With ωB97X-D3(BJ), we obtain for an intermediate of the gas-phase ligand exchange NbF5 + TiCl4 → NbClF4 + TiCl3F (singlet, with both the old and the new bonds) a length of the Nb–F bond that is cleaved in the reaction of 2.00 Å, a Mayer bond order of the Nb–F bond broken in the reaction of 0.48, a length of the Ti–Cl bond that is cleaved in the reaction of 2.36 Å, a Mayer bond order of the Ti–Cl bond broken in the reaction of 0.68, a d(Nb–Cl) for the bond formed by the reaction of 2.58 Å and a Nb-Cl MBO (bond formed on reaction) of 0.49.
With PBEsol on rescaled r2SCAN geometries, we obtain for a freestanding NW (wire axis ∥ [111], D = 0.57 nm) of Cu (No. 225) (14 atoms per repeat, 300 K, current along the wire) (remark: not checked against measurements) a ballistic conductance of 2.71 G₀, a Sharvin conductance per unit cross section GSh/A of 0.819 ×10¹⁵ S/m², a bulk-normalized ballistic conductance per area of 0.729 and a fraction of bulk conductivity at the same constant scattering time of 0.376.
Calculations on an O vacancy holding one H in amorphous In-Sn-Zn oxide (In:Sn:Zn = 3:1:2) (mean over sites) with HSE06 (relaxed in HSE06) (remark: a learned potential made the glass; not checked against measurements; the RPA puts such levels lower in energy; some of its traps are shallow in r2SCAN, and may ionise in a larger cell) yield a trap depth Ec − Et (+/−) of -0.98 eV and a position of the +1/-1 charge-state transition below the conduction band bottom, once each charge state has taken any downhill hop of -1.06 eV.
With rev-vdW-DF2, we obtain for the reaction chain-C6* → 2 CCC* on Si-terminated MnP-type RhSi(011) (axes b < a < c) (chain-C6: a chain of bare carbon atoms) a r‡(C–C), breaking bond of 2.10 Å, a TS imaginary mode frequency with a frozen slab (absolute value) of 377 cm⁻¹, a q_Bader(ads) at the TS of -3.35 e and a ΔZPE‡ (forward) of -0.10 eV.
Calculations on GaN (wurtzite), Be content 12.5% and Ti content 12.5% of cation sites (stress-free, one quasi-random Ga36Be6Ti6N48 cell, single domain) with PBEsol (remark: the same calculation in r2SCAN+rVV10 missed its lab check) yield a piezoelectric strain coefficient d33 of 4.8 pm/V, a piezoelectric strain coefficient d31 of -2.0 pm/V, a piezoelectric strain coefficient d15 of -2.3 pm/V and an effective piezoelectric coefficient d33,f of a clamped film along c of 3.43 pm/V.
With optB88-vdW//r2SCAN+rVV10, we obtain for the reaction [C2H3O2]* + Mo(C6H6)2 → [C2H3O2]Mo(C6H6)* + C6H6 at a full inhibitor layer of acetic acid (bound by AcOH + OH* → C2H3O2* + H2O; 5.4 per nm²), less one molecule per cell, on amorphous Al2O3 with 7.2 OH per nm² (1.11 nm² cell) (remark: not checked against measurements; a lower path may exist; a structure isn't fully relaxed; from a constrained structure, not a true saddle; one patch of a glass that a learned potential made; the constraint may raise the top; the reference layer relaxed to a lower form; the slab has a lower form; the true top may be higher) an apparent activation energy relative to the separated reactants of 1.33 eV.
With r2SCAN-D4//ωB97X-D3(BJ), we obtain for the gas-phase dissociative ionization e⁻ + CBr2I → CBrI⁺ + Br + 2 e⁻ (remark: not checked against measurements) a minimum energy thermochemically required for the reaction at 0 K of 10.78 eV.
With rev-vdW-DF2, we obtain for the surface reaction CHOH_ads → CH_ads + OH_ads at the Ni/Si-terminated (111) surface of NiSi (remark: this method missed its lab check) an activation energy from the adsorbed reactant of 0.09 eV.
With PBE0-D3(BJ)//ωB97X-D3(BJ), we obtain for the gas-phase dissociative electron attachment e⁻ + GaCl2(OPh) → GaCl2⁻ + OPh (remark: not checked against measurements) a minimum energy thermochemically required for the reaction at 0 K of -0.23 eV.
With PBE0-D3(BJ)//ωB97X-D3(BJ), we obtain for the gas-phase ion-pair formation e⁻ + Zr(vinyl)Cl3 → ZrCl3⁻ + C2H3⁺ + e⁻ (remark: not checked against measurements; a ground state's spin is unsure) a minimum energy thermochemically required for the reaction at 0 K of 10.72 eV.
With a collision-limit estimate on CCSD(T)//PBE0-D3(BJ), we obtain for the gas-phase reaction MgF2 → MgF + F (remark: not checked against measurements) an upper limit of log10 k∞ (k∞ in s⁻¹) at 200 °C of -47.1, an upper limit of log10 k∞ (k∞ in s⁻¹) at 300 °C of -35.9 and an upper limit of log10 k∞ (k∞ in s⁻¹) at 400 °C of -28.1.
With transition-state theory on r2SCAN+rVV10, we obtain for the reaction Si-H* + TiI4 → Si-I* + TiHI3 on Si(100)-(2×1), with one H on each dimer atom (1.18 nm² cell, gas at 10 Pa) (remark: this method missed its lab check on sticking probabilities) a base-10 logarithm of the per-site net rate in s⁻¹ at 150 °C, assuming no competing reactions of -9.2, a base-10 logarithm of the per-site net rate in s⁻¹ at 250 °C, assuming no competing reactions of -7.7, a base-10 logarithm of the per-site net rate in s⁻¹ at 350 °C, assuming no competing reactions of -6.6 and a base-10 logarithm of the per-site net rate in s⁻¹ at 450 °C, assuming no competing reactions of -5.9.
With PBEsol, we obtain for the 180° domain wall on (010) in polar orthorhombic (Pca21) Hf0.5Zr0.5O2 (with the tetragonal pattern kept and the polar layers shifted by half a cell, cations ordered in planes that alternate along c) (remark: not checked against measurements) a domain wall energy of 317.9 mJ/m², a domain-wall migration barrier for a one-step shift of the whole wall, with O staying in its cation tetrahedron of 94.1 mJ/m² and a change in polarization across the wall, with oxygen staying in its cation tetrahedron of 108.8 μC/cm².
With rev-vdW-DF2, we obtain for an adsorbed acac layer on Al/Sc-terminated Al3Sc(111) (1.16 nm² cell, acac: acetylacetonate) (remark: not checked against measurements) an average formation energy per adsorbate at a coverage of 0.9 nm⁻², relative to gas-phase CH4, H2O and H2 of 2.91 eV, an average formation energy per adsorbate at a coverage of 1.7 nm⁻², relative to gas-phase CH4, H2O and H2 of 2.90 eV and an average formation energy per adsorbate at a coverage of 2.6 nm⁻², relative to gas-phase CH4, H2O and H2 of 3.02 eV.
Calculations on (diethylamino)trimethylsilane adsorbed on clean TiN(100) surface (1.16 nm² cell, gas at 10 Pa) with transition-state theory on r2SCAN+rVV10 (remark: not checked against measurements) yield a log10 θ_mol,eq (fractional, non-reactive) at 250 °C of -6.3.
Calculations on an isolated Cr⁰–Os⁰ atom pair (lowest electronic state found, relative to the separate atoms) with scalar-relativistic CCSD(T) (remark: not checked against measurements) yield an E_int at R = 0.9 Å of 219.7 eV.
Calculations on the gas-phase dissociation Ir(MeCp)(CO)2⁻ → Ir(CO)2 + MeCp⁻ with ωB97M-V//ωB97X-D3(BJ) (remark: not checked against measurements) yield an energy of dissociation at 0 K of 2.46 eV.
With ωB97M-V//ωB97X-D3(BJ), we obtain for the gas-phase dissociative electron attachment e⁻ + SiMe3(dmae) → SiMe3 + dmae⁻ (dmae: 2-dimethylaminoethoxo) (remark: not checked against measurements) a minimum energy thermochemically required for the reaction at 0 K of 3.37 eV.
With HSE06, we obtain for a substitutional Sb impurity adjacent to a substitutional N impurity in Ge (at the measured lattice, charge 0, C3v symmetry, local vibrational mode: the only one, 2-fold degenerate) a harmonic frequency calculated in the 64-atom host supercell with one k-point of 603 cm⁻¹.
With PBE0-D3(BJ)//ωB97X-D3(BJ), we obtain for the gas-phase dissociative ionization e⁻ + BH3(OH2) → BH2(OH2) + H⁺ + 2 e⁻ (remark: not checked against measurements) a minimum energy thermochemically required for the reaction at 0 K of 17.84 eV.
With DD-RSH-CAM, we obtain for a F dopant on a Sb site in GaSb (remark: an unsure finite-size correction; spin-orbit coupling matters here, and is left out) a trap level Et − Ev (0/2−) of 0.47 eV and a trap depth Ec − Et (0/2−) of 0.55 eV.
With r2SCAN+rVV10, we obtain for Si0.5Ge0.5(100)-(2×1), one H per dimer atom, with 1.6 H per nm² then replaced by Cl (1.23 nm² cell) (remark: one random arrangement of the alloy) a ⟨q_Bader⟩, added Cl, CN_Si = 1 of -0.78 e and a d(Cl-Si), mean for added Cl bonded to 1 Si of 2.079 Å.
Calculations on a freestanding 6-cation-layer (001) slab cleaved from bulk C2/m β-Ga2O3 (indexed on a 12.2 × 3.0 × 5.8 Å cell, 2×1 cell, with 4 H2O taken up on each face per 37 Å² cell) with LDA on r2SCAN+rVV10 geometries (remark: not checked against measurements; some molecules are loosely bound and turn easily; sensitive to the arrangement of H) yield a magnitude of the vacuum potential step across the slab of 0.00 eV.
With PBEsol, we obtain for Al2Ti (amorphous) (melt-quenched) (remark: a learned potential made the glass) a g(EF) of 0.68 states/(eV atom) and an energy above the Cmmm crystal of 0.239 eV/atom.